Simulation summary

Crystal  Symmetry  Theory  Remark  Result
monoclinic Ca<sub>2</sub>IrLi<sub>3</sub>O<sub>6</sub>  C2/m, monoclinic  r2SCAN meta-GGA  -  energy above hull 49 meV/atom; cohesive energy 4.88 eV/atom; density 4.80 g/cm³; formation energy with spin-orbit coupling -2.141 eV/atom
tetragonal Cu<sub>4</sub>GaPt<sub>5</sub>  P4/mmm, tetragonal  r2SCAN meta-GGA  -  field gradient Vzz (Ga) -4.89 ×10²¹ V/m²; field gradient's asymmetry (Ga) 0.00; quadrupole coupling size (Ga) 20.2 MHz; highest NQR line (Ga) 10.1 MHz
Ta5Ru6Sb  Immm  r2SCAN meta-GGA  metallic, and in good metals electrons carry most of the heat  bulk over shear modulus 2.68; longitudinal sound speed 5.23 km/s; transverse sound speed 2.61 km/s; mean sound speed 2.93 km/s; Debye temperature 348 K; minimum lattice thermal conductivity 0.92 W/(m K)
orthorhombic AgLa<sub>2</sub>ScSe<sub>5</sub>  Cmc2<sub>1</sub>, orthorhombic  r²SCAN+rVV10  -  electron density of states mass 1.1 m_e; effective density of conduction states at 300 K 2.8e+19 per cm³; distance to the next conduction band 0.38 eV; hole mass 0.51 m_e; hole density of states mass 0.63 m_e; effective density of valence states at 300 K 1.3e+19 per cm³